First-principles data

r²SCAN predicts that WV8Ge (231) (I41/a, tetragonal) has a surface energy of 2.8 J/m2.
r²SCAN gives Co4LuGe2 (110) (P42/mnm, tetragonal) a surface energy of 1.6 J/m2.
r²SCAN predicts that AlPt3O2 (01-13) (P3m1, trigonal) has a surface energy of 1.6 J/m2.
r²SCAN predicts that CaSrSi (100) (Pnma, orthorhombic) has a surface energy of 0.7 J/m2.